thermal ALD of rhodium films on Rh(111) from RhH(CO)4, with H2 as the second reactant, doses: 10 Pa for 2 s then 100 Pa for 10 s, with 5 s purges | a mean-field microkinetic model on optB88-vdW//rev-vdW-DF2 (worse than guessing on published processes) (remark: this model missed its lab check; the model has no sink for the precursor's carbon, so any that stays limits growth; no sign that the precursor is stable) | highest temperature of the ALD window, scanned from 50 to 400 °C 50 °C
thermal Ru ALD (precursor: Ru(acac)2(CO)2, reactant: H2O, substrate: Ru(0001)), doses: 10 Pa for 2 s then 100 Pa for 10 s, with 5 s purges, acac: acetylacetonate | a mean-field microkinetic model on r2SCAN+rVV10//rev-vdW-DF2 (worse than guessing on published processes) (remark: this model missed its lab check; the model has no sink for the precursor's carbon, so any that stays limits growth; no sign that the precursor is stable) | highest temperature of the ALD window, scanned from 50 to 400 °C 400 °C